DFT results

a-InGaZnO4, O atom (bonded to 2 In and 1 Ga at 1.84 to 2.17 Å), defect-free, quenched sample 4
functional: LAK on r²SCAN geometries
remark: such values missed their lab check; a learned potential made the glass
nuclear quadrupole coupling constant C_Q of ¹⁷O: 4.96 MHz